First-principles data

Crystal, Space group, Method, Remark, CBM effective mass [m0]
K2TaNbO6, No. 5, r²SCAN+rVV10, doubtful, 2.43